First-principles data

Task: estimate the transition-state theory on ωB97M-V//r²SCAN+rVV10 result for HfCl4 adsorbed on a full inhibitor layer of bis(dimethylamino)dimethylsilane (bound by SiMe2(NMe2)2 + H* → SiC4H12N* + C2H7N; 1.8 per nm²) on OH-terminated amorphous Al2O3 (7.2 OH nm⁻²) (in-plane cell area 1.11 nm², pressure of the gas 10 Pa) (remark: not checked against measurements; one patch of a glass that a learned potential made; the slab has a lower form; with estimated vibrations).
Answer: log10 of the equilibrium fractional coverage by the intact molecule at 250 °C, ignoring reactions 0.0

Q: What does transition-state theory on r²SCAN+rVV10 give for H2 adsorbed on a full inhibitor layer of ethanol (bound by EtOH → C2H5O* + ½ H2; 5.7 per nm²) on pristine Ru(0001) (in-plane cell area 1.57 nm², pressure of the gas 10 Pa) (remark: this method missed its lab check on layers' densities and losses; includes a rearrangement of the surface; the adsorbed molecule has a nearly broken bond)?
A: The log10 of the equilibrium fractional coverage by the intact molecule at 250 °C, ignoring reactions is -7.7.

Task: estimate the transition-state theory on optB88-vdW//r²SCAN+rVV10 result for HfCl4 adsorbed on a full inhibitor layer of butyltrihydroxysilane (bound by Si(nBu)(OH)3 + H* → SiC4H11O2* + H2O; 2.8 per nm²) on amorphous SiO2 with 4.1 OH per nm² (1.45 nm² cell, gas at 10 Pa) (remark: not checked against measurements; one patch of a glass that a learned potential made; the slab has a lower form; with estimated vibrations).
Answer: log10 of the equilibrium fractional coverage by the intact molecule at 250 °C, ignoring reactions 0.0

Q: What does transition-state theory on rev-vdW-DF2//r²SCAN+rVV10 give for HfCl4 adsorbed on a full inhibitor layer of trichloro(propyl)silane (bound by Si(nPr)Cl3 + H* → SiC3H7Cl2* + HCl; 2.6 per nm²) on amorphous Si3N4 with 4.3 NH2 and 4.3 NH per nm² (1.16 nm² cell, gas at 10 Pa) (remark: not checked against measurements; one patch of a glass that a learned potential made; the slab has a lower form; with estimated vibrations)?
A: The log10 of the equilibrium fractional coverage by the intact molecule at 250 °C, ignoring reactions is -9.4.

Task: estimate the transition-state theory on rev-vdW-DF2//r²SCAN+rVV10 result for HfCl4 adsorbed on a full inhibitor layer of p-toluidine (bound by toluidine → C7H8N* + ½ H2; 2.0 per nm²) on pristine W(110) (in-plane cell area 1.48 nm², pressure of the gas 10 Pa) (remark: not checked against measurements; with estimated vibrations).
Answer: log10 of the equilibrium fractional coverage by the intact molecule at 250 °C, ignoring reactions -3.6

Q: What does transition-state theory on HSE06-D3(BJ)//r²SCAN+rVV10 give for MoCl5 adsorbed on a full inhibitor layer of aniline (bound by aniline + OH* → C6H6N* + H2O; 4.2 per nm²) on OH-terminated amorphous HfO2 (6.7 OH nm⁻²) (in-plane cell area 1.19 nm², pressure of the gas 10 Pa) (remark: not checked against measurements; one patch of a glass that a learned potential made; the adsorbed precursor is ionized, so this holds only at about one per cell; with estimated vibrations)?
A: The log10 of the equilibrium fractional coverage by the intact molecule at 400 °C, ignoring reactions is -6.1.

Q: What does transition-state theory on r²SCAN+rVV10 give for bis(ethylcyclopentadienyl)ruthenium adsorbed on a full inhibitor layer of hexamethyldisilazane (bound by SiMe3(NHSiMe3) → Si2C6H18N* + ½ H2; 1.7 per nm²), less one molecule per cell, on bare TiN(100) (1.78 nm² cell, gas at 10 Pa) (remark: not checked against measurements; with estimated vibrations)?
A: The log10 of the equilibrium fractional coverage by the intact molecule at 250 °C, ignoring reactions is -2.4.

Task: estimate the transition-state theory on rev-vdW-DF2//r²SCAN+rVV10 result for diethylzinc adsorbed on a full inhibitor layer of (dimethylamino)trimethylsilane (bound by SiMe3(NMe2) → SiC5H14N* + ½ H2; 2.0 per nm²), less one molecule per cell, on pristine Mo(110) (in-plane cell area 1.54 nm², pressure of the gas 10 Pa) (remark: not checked against measurements; with estimated vibrations).
Answer: log10 of the equilibrium fractional coverage by the intact molecule at 250 °C, ignoring reactions 0.0

Task: estimate the transition-state theory on r²SCAN+rVV10 result for Mo(C6H6)2 adsorbed on amorphous WO3 with 4.1 OH per nm² (a model of tungsten's native oxide) (1.46 nm² cell, gas at 10 Pa) (remark: not checked against measurements; a structure isn't fully relaxed; an electron probably moves on adsorption; may be too low, as electrons probably enter the slab's coarsely sampled conduction band; one patch of a glass that a learned potential made; the adsorbed molecule is an ion).
Answer: log10 of the equilibrium fractional coverage by the intact molecule at 250 °C, ignoring reactions -0.1

Task: estimate the transition-state theory on optB88-vdW//r²SCAN+rVV10 result for bis(ethylcyclopentadienyl)ruthenium adsorbed on a full inhibitor layer of benzenethiol (bound by PhSH → C6H5S* + ½ H2; 5.4 per nm²), less one molecule per cell, on pristine Cu(111) (in-plane cell area 1.48 nm², pressure of the gas 10 Pa) (remark: not checked against measurements; with estimated vibrations).
Answer: log10 of the equilibrium fractional coverage by the intact molecule at 250 °C, ignoring reactions -8.0